Calculated properties

the reaction Al(C2H5)3* → Al(C2H5)2* + C2H5* on Al/Sc-terminated Al3Sc(111) precovered with 6.9 Br per nm², 1.16 nm² cell | rev-vdW-DF2 (remark: this method missed its lab check on clean surfaces' barriers; it binds differently on the clean surface) | energy of the transition state less that on the clean surface, both relative to the gas: 1.75 eV
(0001) surface of β-Si3N4 bearing 6.0 NH2 and 6.0 NH per square nanometer, band of the bend of NH bonded to Hf and Si (one mode per cell) at the reacting site after the step N-H* + N-HfCl3* → (N)2HfCl2* + HCl (earlier: HfCl4 binds at N-H and loses Cl as HCl), 1.5 nm² supercell | DFT (PBEsol) (remark: not checked against measurements; another conformer than in r2SCAN+rVV10; the product may have lower forms; rough, from few k-points) | infrared intensity (per cell, summed over both in-plane directions): 280 km/mol
monoclinic HfO2 (P21/c), Sr on Hf's site next to a vacancy of O, charge -2, on the O site with 3 Hf at 2.04 to 2.14 Å, atom: O with 2 Hf at 1.95 to 2.04 Å and 1 Sr at 2.28 Å, 2.3 Å from the defect | r2SCAN ΔSCF (remark: such values missed their lab check) | core-level O 1s binding-energy shift (relative to the same site in the perfect crystal): -1.08 eV | core-level O 1s binding-energy shift (relative to the mean over O's sites in the perfect crystal): -1.33 eV | initial-state part of the O 1s shift (relative to the same site in the perfect crystal): -1.10 eV | final-state (screening) part of the O 1s shift (relative to the same site in the perfect crystal): 0.02 eV
pristine α-Al2O3(0001), surface Al atom (bonded to 3 O, and to C of the adsorbate; 0.3 Å above the adsorbate-free surface's top heavy atom) beside the adsorbed product of the step CCTBA → CO* + C11H10Co2O5* (CCTBA dissociates at its Co-C bond), adsorbate coverage of 0.73 per nm² | PBEsol ΔSCF on r2SCAN+rVV10 geometries (remark: its lab check passed, but had no case like this; its calibration, in a metal, may not carry over; the product may have lower forms) | core-level Al 2p3/2 binding energy (from the vacuum level of the adsorbate-free surface, calibrated to one measured line): 78.53 eV
amorphous 2:1:3 indium-gallium-zinc oxide, Zn atom (bonded to 4 O; 3.61 Å from the defect) at interstitial H (charge -1; as H on metal; nearest metals Ga at 1.6 Å, Zn at 1.9 Å, Zn at 3.1 Å, In at 3.2 Å and In at 3.3 Å) | LAK on r2SCAN geometries (remark: such values missed their lab check; a learned potential made the glass; usually not the lowest form at this charge; includes a lasting rearrangement of the glass) | quadrupole coupling C_Q of ⁶⁷Zn: 18.7 MHz
gas-phase ion-pair formation e⁻ + Sn(NHMe)(NEtMe) → Sn(NEtMe)⁻ + NHMe⁺ (rearranged) + e⁻ | CCSD(T)//ωB97X-D3(BJ) (remark: not checked against measurements) | thermochemical threshold energy at 0 K: 8.22 eV
reaction of the HF2⁻ anion with GeH(SiH3)2–OH (model compound for SiGe) that cleaves the Ge–O linkage in water, plus 3 explicit H2O, etchant conc. 1 M, proceeding associatively on a path other than the lowest found | ωB97M-V/C-PCM//B3LYP-D4 (remark: this method missed its lab check; rough, as a constrained structure stands in for a saddle) | Gibbs energy barrier at 25 °C (largest rise from the reactants or any minimum reached first): 52.2 kJ/mol
bare rutile TiO2(110), ordered monolayer of the alcohol C4H10O (R-OH → RO* + H*, R = butyl, H* on a surface anion), 3.49 molecules per nm², 2 per cell | BEEF-vdW on rev-vdW-DF2 geometries (remark: not checked against measurements; sensitive to the slab's thickness; protons moved, so the layer isn't quite the equation's product) | reaction energy per molecule (from the uncoated surface and the gas, negative if favourable): -1.09 eV
Mo diffusion along the Σ13 (31-40)[0001] symmetric tilt grain boundary in hcp Ru | r2SCAN meta-GGA (remark: this method missed its lab check) | energy of the substitutional Mo above the most stable state of Mo there: 0.00 eV | energy of the pair of substitutional Mo and a vacancy on Ru sites above the most stable state of Mo there: 1.43 eV | energy of the Mo interstitial or interstitialcy above the most stable state of Mo there: 1.97 eV
Ir(111)-(2×2) with 0.25 ML of O in fcc sites, Si atom (in C4H11NSi; bonded to H and N, and to O and Ir of the surface) of reacted SiH3(NEt2) (split into C4H11NSi (on Ir and O), OH (with O from the slab, with no bond to the surface) and H (on Ir)), adsorbate coverage of 0.98 per nm² | PBEsol ΔSCF on r2SCAN+rVV10 geometries (remark: its lab check passed, but had no case like this; other products may be lower) | core-level Si 2p3/2 binding energy (from the Fermi level, calibrated to one measured line): 100.19 eV
amorphous In-Ga oxide (In:Ga = 1:5), Ga atom (bonded to 4 O; 3.48 Å from the defect) at interstitial H (charge -1; as H on metal; nearest metals Ga at 1.5 Å, Ga at 2.7 Å, Ga at 2.9 Å, In at 3.2 Å and Ga at 3.3 Å) | r2SCAN meta-GGA (remark: not checked against measurements; a learned potential made the glass; usually not the lowest form at this charge; includes a lasting rearrangement of the glass; without the cell's charged background, about 0.2 eV higher per unit of positive charge; with the core hole its sign may differ) | initial-state Ga 1s binding-energy shift (relative to its element's mean in the defect-free film): 0.19 eV | initial-state Ga 1s binding-energy shift (relative to the same atom without the defect): 0.32 eV
gaseous MnO2F, name: fluorodioxomanganese | binary-encounter-Bethe (BEB) theory on Hartree-Fock orbitals with an ωB97M-V threshold (remark: not checked against measurements; its ionization threshold is unsure; Hartree-Fock's electronic state differs from DFT's, so it's rougher; a ground state's spin is unsure) | electron-impact ionization rate coefficient (Maxwellian electrons, kT = 2 eV): 2e-17 m³/s